First-principles data

We ran HSE12 on substitutional Al on the Si site (next to 6 Ni and 2 Si) in ordered NiGe₀.₂₅Si₀.₇₅ (Cmc2₁) (16.7% Al substitution) and found that its density of states within about 0.4 eV of the Fermi level is 0.170 states/eV per atom.
When a neutral vacancy on the Ag sublattice (site 2 of 3) in Ba₂Ag₄SnGe₃ (P4̄m2) (40-atom host supercell) is calculated with HSE12s, the density of states within about 0.4 eV of the Fermi level is 0.460 states/eV per atom.